Simulation summary

r2SCAN meta-GGA predicts that amorphous La0.8Al0.2O1.5 on InGaAs2 (remark: a learned potential made the glass; this method failed its lab check) has an insulator density of 5.614 g cm⁻³ and an optical dielectric constant of the insulator of 3.909.
r2SCAN meta-GGA gives the a-Ba<sub>0.6</sub>Hf<sub>0.4</sub>O<sub>1.4</sub>–4H-SiC interface (remark: a learned potential made the glass) an insulator density of 6.249 g cm⁻³ and an optical dielectric constant of the insulator of 3.416.
r2SCAN meta-GGA gives the a-Si<sub>0.8</sub>Nb<sub>0.2</sub>O<sub>2.1</sub>–4H-SiC interface (remark: a learned potential made the glass) an insulator density of 2.675 g cm⁻³ and an optical dielectric constant of the insulator of 2.501.
r2SCAN meta-GGA predicts that the a-P<sub>0.9</sub>B<sub>0.1</sub>O<sub>2.4</sub>–4H-SiC interface (remark: a learned potential made the glass) has an insulator density of 1.824 g cm⁻³ and an optical dielectric constant of the insulator of 1.927.